Computed values

## monoclinic ZrO2 (P21/c), Ti on Zr's site next to Y on Zr's site, charge 0, spin 1/2, about C1 symmetry, nucleus: O with 3 Zr at 2.06 to 2.15 Å, 2.7 Å from the atom with the most spin
r2SCAN on HSE06 geometries results
remark: a lower, rearranged state exists
¹⁷O quadrupole coupling constant: 0.50 MHz
integrated spin magnetization in the atom's Voronoi volume: 0.035 electrons

## Si₂CN₄ (Aea2), gadolinium incorporated on the carbon sublattice (GdC)
G0W0@r2SCAN + r2SCAN relaxation energies results
remark: an unsure finite-size correction; the host's gap may be too narrow; a doubtful quasiparticle; not converged with the cell's size; not checked against measurements; 4f levels left out
(+2/+3) charge transition level above the VBM: 1.71 eV

## P21/c Hf₀.₅Zr₀.₅O₂ with 12.5% of the cations replaced by Y and 6.25% by W, fully relaxed, single Hf₁₃Zr₁₃Y₄W₂O₆₄ SQS
HSE06 on r2SCAN+rVV10 geometries results
remark: not checked against measurements
theoretical bandgap (counting any defect levels): 3.83 eV

## amorphous In-Ga-Zn-O (In:Ga:Zn = 3:1:1), O atom (bonded to 3 In; 2.76 Å from the defect) at an O vacancy (charge 0; the missing O was bonded to 1 In and 2 Ga; nearest metals In at 1.4 Å, Ga at 1.8 Å, Ga at 2.3 Å, In at 3.5 Å and In at 3.5 Å)
r²SCAN results
remark: such values missed their lab check; a learned potential made the glass; it may ionize in a larger cell
oxygen-17 quadrupolar coupling C_Q: 4.21 MHz
electric field gradient asymmetry parameter: 0.55

## vacuum-separated Hf₀.₅Zr₀.₅O₂ (101) slab containing 6 cation planes and constructed from the tetragonal structure (space group P42/nmc), indexed with a 3.6 × 3.6 × 5.2 Å unit cell, Hf and Zr alternating plane by plane, unpassivated faces, 1 Mg at Hf sites plus 1 vacant O site per 45 Å² cell, dopants in the next-to-outermost cation layer
one-shot HSE06 on r2SCAN+rVV10 orbitals and geometries results
remark: not checked against measurements; the doped film is only metastable
E_sol, Mg from rock-salt MgO, monoclinic HfO₂ given off: -0.118 eV per Mg

## amorphous In-Ga-Zn-O (In:Ga:Zn = 3:2:1), O atom (bonded to 2 In, 1 Ga and 1 Zn; 2.73 Å from the defect) at interstitial H (charge -1; as H on metal; nearest metals Zn at 1.8 Å, In at 1.9 Å, Ga at 2.6 Å, Ga at 3.0 Å and In at 3.0 Å)
HSE06 on r2SCAN geometries results
remark: such values missed their lab check; a learned potential made the glass; usually not the lowest form at this charge
oxygen-17 quadrupolar coupling C_Q: 2.88 MHz

## single Cd atom on freestanding 1H-MoSe₂ monolayer with one Se vacancy in the top Se layer, as-landed position, atom supplied from below
r2SCAN+rVV10 results
remark: this method missed its lab check
height above the mid-plane of the sheet: -4.53 Å

## breaking of the In-O bond in a cluster model of In₂O₃, In(OH)₂(H₂O)-OIn(OH)₂(H₂O), on reaction with H₃PO₄ in the aqueous phase, 3 additional explicit water molecules, 1 M etchant, pathway in which the metal first binds the incoming group
r2SCAN-D4/SMD//B3LYP-D4 results
remark: this method missed its lab check; includes the metal's uptake of water; the metal may hold too few waters; forms with a further bridge, which can be much lower, were left out
Gibbs free energy of the product complex relative to the separated reactants at 25 °C: -102.0 kJ/mol

## Rh(hfac)(CO)₂ + Al(CH₃)₂Cl → RhCl(CO)₂ + Al(hfac)(CH₃)₂ (gas phase), hfac: hexafluoroacetylacetonate
transition-state theory with Eckart tunneling on r2SCAN-D4//ωB97X-D3(BJ) results
remark: not checked against measurements; overstated, as the saddle lies below the reactants
log₁₀ of the rate coefficient in cm³ molecule⁻¹ s⁻¹ at 100 °C in the high-pressure limit: -10.2
log₁₀ of the rate coefficient in cm³ molecule⁻¹ s⁻¹ at 200 °C in the high-pressure limit: -11.3
log₁₀ of the rate coefficient in cm³ molecule⁻¹ s⁻¹ at 300 °C in the high-pressure limit: -12.1
log₁₀ of the rate coefficient in cm³ molecule⁻¹ s⁻¹ at 400 °C in the high-pressure limit: -12.6

## AlHCl₂* → AlHCl* + Cl* on Al/Cu-terminated θ-CuAl₂(101)
optB88-vdW//rev-vdW-DF2 results
remark: the same calculation in rev-vdW-DF2 missed its lab check
activation energy from the adsorbed reactant: 0.10 eV
transition-state energy referenced to the vapour-phase reactant: -1.33 eV

## Pt2Si (I4/mmm), free-standing 0.2 nm thick (112) film, 1 atomic layer, 300 K, current along [1-10]
r²SCAN results
remark: not checked against measurements
ballistic conductance per unit width at E − E_F = -0.2 eV: 3.15 G₀/nm
ballistic conductance per unit width at E − E_F = -0.1 eV: 2.85 G₀/nm
ballistic conductance per unit width at E − E_F = +0.1 eV: 3.06 G₀/nm
ballistic conductance per unit width at E − E_F = +0.2 eV: 3.30 G₀/nm

## rock-salt MgO with 1 B for Mg and 1 Li for Mg in 16 formula units, lowest arrangement found, stress-free, space group Cm, pseudocubic axes a ≤ b ≤ c
GGA-PBEsol results
remark: the same calculation in r2SCAN+rVV10 missed its lab check
soft phonon frequency for polarization along a: 427 cm⁻¹
wavenumber of the soft transverse optical phonon polarised along b: 427 cm⁻¹
soft-mode wavenumber along c: 379 cm⁻¹
ratio of the soft-mode dielectric strength to the ionic permittivity along a: 0.12
soft-mode dielectric strength normalised to the sum over all polar phonons (E ∥ b): 0.12
soft-mode dielectric strength normalised to the sum over all polar phonons (E ∥ c): 0.21

## the aqueous cleavage of the Zr-O bond of Zr(OSiH3)2(OH)-OSiH3 (a cluster model of a silicate of Zr) by OH⁻, 3 further explicit waters, etchant at 1 mol/L, hydrolysis
ωB97M-V/C-PCM//B3LYP-D4 results
remark: this method missed its lab check; the change with temperature is unreliable; the vibrations don't confirm a saddle; the metal has fewer neighbors than in many solids, so may react far more easily than its film; the metal may hold too few waters; ωB97M-V's barriers on metals are below measured ones; forms with a further bridge, which can be much lower, were left out
per-bond log10 TST rate (rate in s⁻¹) for 1 M etchant at T = 80 °C: 3.4

## a-InZnO (In:Zn = 2:1), In atom (bonded to 4 O and 1 H; to 5 O without the defect; 2.04 Å from the defect) at an O vacancy holding two H (charge +2; as one H on metal and a hydroxyl; the missing O was bonded to 1 In and 2 Zn; nearest metals Zn at 1.7 Å, In at 2.1 Å, Zn at 2.5 Å, In at 3.4 Å and In at 3.5 Å)
LAK on r2SCAN geometries results
remark: such values missed their lab check, which had only other elements; a learned potential made the glass
C_Q (e²qQ/h) of ¹¹⁵In: 236 MHz

## MoO2Br2 adsorbed on Si-terminated Mo3Si(110) precovered with 7.4 Cl per nm², 1.35 nm² cell
RPBE//rev-vdW-DF2 results
remark: the same calculation in rev-vdW-DF2 missed its lab check on clean surfaces; the layer rearranges into a higher form than its reference, and a lower one may exist; it may split as it lands; it binds differently on the clean surface
ΔΔE_ads vs. clean surface (positive = weaker binding): 1.39 eV

## TiAl (P4/mmm), bromine in an interstitial position (Brᵢ), P_HBr = P_H₂ = 1 bar, solid solution only, compounds not considered
RPBE on rescaled r2SCAN geometries results
remark: not checked against measurements; run without spin, though r2SCAN would give the crystal moments
common logarithm of the equilibrium Br-to-host atom ratio in solid solution at 100 °C: -65.9
common logarithm of the equilibrium Br-to-host atom ratio in solid solution at 400 °C: -39.0
common logarithm of the equilibrium Br-to-host atom ratio in solid solution at 800 °C: -26.4

## elementary step HI* + * → H* + I* on Ir(111) with 5.8 I/nm² pre-adsorbed, in-plane cell area 1.03 nm²
harmonic transition-state theory on rev-vdW-DF2 results
remark: this method missed its lab check on clean surfaces' barriers; any barrier to entering the layer is left out
log10 of the reactive sticking probability at 300 °C, assuming no blocking by the layer: 0.0

## gaseous LuH, name: lutetium monohydride
binary-encounter-Bethe (BEB) theory on G0W0 levels//ωB97X-D3(BJ) results
remark: not checked against measurements
Maxwellian-averaged ionization rate coefficient at an electron temperature of 2 eV: 1.5e-15 m³/s
Maxwellian-averaged ionization rate coefficient at an electron temperature of 3 eV: 6.3e-15 m³/s
Maxwellian-averaged ionization rate coefficient at an electron temperature of 5 eV: 2.3e-14 m³/s
Maxwellian-averaged ionization rate coefficient at an electron temperature of 10 eV: 7.3e-14 m³/s

## 4H-SiC, boron–magnesium complex (BSi–MgSi), on two quasi-cubic Si lattice sites, total spin moment 2 μB in the -1 charge state and 1 μB in the -2 charge state
HISS results
remark: the spin is unsure; from an extrapolated curve; such barriers missed their lab check, and real ones can be far lower
E_b,n (classical, CC diagram, q = -1 before capture): 1.83 eV
E_b,p (classical, CC diagram, q = -2 before capture): 0.57 eV

## the reaction CH3C(O)CHC(CH2)O* → CH3C(O)CHCCH2* + O* on Si-terminated PtSi(011) (axes b < a < c) precovered with 15.8 Si per nm², 1.58 nm² cell
rev-vdW-DF2 results
remark: not checked against measurements; the surface itself rearranges; the layer rearranges into a higher form than its reference, and a lower one may exist; the search may have missed a lower arrangement of the layer
energy of reaction with all species adsorbed separately: -0.75 eV

## Si vacancy near the SiO₂/Si(111) interface, 7.8 Å into Si from interface 2, 4-fold Si-coordinated site
r²SCAN results
remark: one site in one model; a nearby site is lower; a lower state of another sort isn't counted; the same calculation in HSE06 missed its lab check
ε(0/-1) − E_VBM, Si: 0.58 eV
ε(-1/-2) − E_VBM, Si: 0.76 eV

## zincite (ZnO), magnesium–tin complex (MgZn–SnZn), charge +1, spin 1/2, about Cs symmetry, nucleus: Zn with 4 O at 1.94 to 2.04 Å, 3.31 Å from the atom with the most spin, mean of 2 alike
HSE06 results
remark: probably depends on the cell's size
⁶⁷Zn electric quadrupole coupling e²qQ/h: 14.0 MHz
asymmetry parameter η: 0.36
integrated spin magnetization in the atom's Voronoi volume: 0.012 electrons
integrated s spin density inside the atomic PAW sphere: 0.004 electrons
PAW-sphere p spin population of the atom: 0.001 electrons

## pristine CoSi₂(111) terminated by a complete Si–Co–Si triple layer, surface Co atom (bonded to 7 Si, and to Ti of the adsorbate; 0.7 Å below the adsorbate-free surface's top heavy atom) beside intact adsorbed Ti(OMe)4, adsorbate coverage of 0.91 per nm²
r2SCAN on r2SCAN+rVV10 geometries results
ground-state q_Bader(Co): -1.42 e
Bader atomic charge q(Co) in the core-hole final state, hole charge counted: -1.12 e

## C2H5 adsorbed on Mo(110) precovered with 8.9 Cl per nm², 1.12 nm² cell
rev-vdW-DF2 results
net Bader charge of the adsorbate: -0.38 e
adsorbate-induced work function change: -0.21 eV
highest harmonic vibrational frequency of the adsorbate: 3016 cm⁻¹

## reaction Al(C₂H₅)₃* → Al(C₂H₅)₂* + C₂H₅* on Al/Rh-terminated RhAl(110) precovered with 3.0 CH₂CHCH₂ per nm², in-plane cell area 1.01 nm²
rev-vdW-DF2 results
remark: this method missed its lab check on clean surfaces' barriers; the barrier may be too high, as the path starts above the reactants' lowest state; no saddle was found on the path
barrier along the proposed path, relative to the gas-phase reactant: -0.64 eV
E_max(covered) − E_max(clean) along the proposed path, each referenced to the gas: 0.86 eV

## the reaction Ni(CH2CHCH2)(CH2CHCH)* → Ni(CH2CHCH2)* + CH2CHCH* on Al-terminated Ni2Al3(10-11)
r2SCAN+rVV10//rev-vdW-DF2 results
remark: this method puts whole depositions too far uphill
energy of reaction with all species adsorbed separately: -0.06 eV

## vapor-phase silylation Ru(CH₂CHCH₂)₂(1,5-cod) + Si₂H₆ → Ru(CH₂CHCH₂)(SiH₃)(1,5-cod) + SiH₃CH₂CHCH₂, cod: 1,5-cyclooctadiene
ωB97X-D3(BJ) results
internuclear separation of the reacting Ru–C bond in the first reactant: 2.17 Å
Mayer bond order of the first reactant's reacting ruthenium–carbon bond: 1.85
Ru Hirshfeld charge (first reactant): 0.40 e
Si-Si bond length (reacting bond, second reactant): 2.33 Å
bond order (Mayer) of the second reactant's Si-Si bond involved in the reaction: 0.95
q_Hirshfeld(Si) at the reaction site in reactant 2: 0.2 e

## diamond-cubic Ge (Fd-3m), Rh on Ge's site, in its lowest form at each charge
HSE06 results
remark: the spin is unsure
P_min (q = -1, E_F at VBM), lowest principal value of the elastic dipole tensor P_ij (P > 0 for expansion): -8.6 eV
middle eigenvalue of the elastic dipole tensor, charge state -1, E_F at the valence band maximum (positive for lattice expansion): -6.8 eV
P_max(q = -1, E_F = E_VBM), largest eigenvalue of the elastic dipole tensor (positive = expansion): 8.2 eV

## a-InZnO (In:Zn = 5:1), O vacancy with one H 3.6 Å away (charge 0; as H on metal; the missing O was bonded to 4 In; the metals nearest to the vacant site are In at 2.0 Å, In at 2.2 Å, In at 2.4 Å, In at 2.5 Å and In at 3.5 Å)
LAK on r2SCAN geometries results
remark: not checked against measurements; a learned potential made the glass; it may ionize in a larger cell; this form is never the stable one in HSE06
square root of the second central moment of the full EPR spectrum due to In, Ga and H hyperfine interactions: 171.1 mT
standard deviation of the complete electron paramagnetic resonance line shape from hyperfine coupling to all indium, gallium and hydrogen nuclei but the single largest contributor: 87.0 mT
participation ratio (PR) of the spin density as a fraction of a roughly 170-atom cell: 0.099

## amorphous In-Ga-Zn oxide (In:Ga:Zn = 5:1:6), In atom (bonded to 5 O; 3.46 Å from the defect) at interstitial H (charge -1; as H on metal; nearest metals Zn at 1.6 Å, In at 2.0 Å, Zn at 2.4 Å, Zn at 2.6 Å and Zn at 3.2 Å)
LAK on r2SCAN geometries results
remark: such values missed their lab check, which had only other elements; a learned potential made the glass; usually not the lowest form at this charge; includes a lasting rearrangement of the glass; the sign means little, as η is near 1
C_Q (e²qQ/h) of ¹¹⁵In: -148 MHz

## (2×1) reconstruction of clean Si(001), band of the bend of GeH bonded to three Si (2 modes per cell) at the reacting site after the step NH3(g) → NH2* + H* (at neighbouring atoms of two dimers in one row (bare Ge and bare Ge)), in-plane cell area of 2.4 nm²
rev-vdW-DF2 results
remark: the product may have lower forms
harmonic vibrational frequency (intensity-weighted average): 528 cm⁻¹

## zinc-blende GaAs (F-43m), gallium–nitrogen complex (GaAs–NAs), charge +1, spin 1/2, about C1 symmetry, nucleus: Ga with 1 N at 2.03 Å, 1 Ga at 2.46 Å and 2 As at 2.54 to 2.58 Å, 2.46 Å from the atom with the most spin
HSE06 results
integrated spin magnetization in the atom's Voronoi volume: 0.041 electrons
integrated s spin density inside the atomic PAW sphere: 0.003 electrons
PAW-sphere p spin population of the atom: 0.030 electrons
N_d↑ − N_d↓ in the atom's PAW sphere: 0.006 electrons